r2SCAN+rVV10 gives SnNbSSe3 (P3m1) a density of 5.747 g/cm³, a mean distance to the nearest neighbour of 2.631 Å, a lattice constant a of 3.569 Å, a lattice constant c of 25.18 Å and a mean distance from the Sn site to its 6 nearest neighbours of 2.679 Å. PBEsol predicts that NbZn2 (Fd-3m) has a density of 8.563 g/cm³, a mean distance to the nearest neighbour of 2.627 Å, a lattice constant a of 7.027 Å and a mean distance from the Nb site to its 16 nearest neighbours of 2.946 Å.